Computed values

Al2Cu4Pa (No. 139); DFT-r2SCAN; bulk modulus B: 141 GPa
YSb3Te6 (No. 160); r2SCAN+D4; bulk modulus B: 29 GPa